Computed values

Task: estimate the r²SCAN on HSE06 geometries result for the (Au<sub>Si</sub> + Al<sub>Si</sub>) complex in diamond cubic Si (charge -1, spin 1/2, about Cs symmetry, nucleus: Si with 3 Si at 2.32 to 2.37 Å and 1 Au at 2.40 Å, with the most spin, mean of 2 alike).
Answer: net unpaired spin inside the atomic Voronoi polyhedron 0.176 electrons